Within PBEsol, Ti₂TaAu [Ama2] is found to have a formation energy from the elements of -0.33 eV/atom.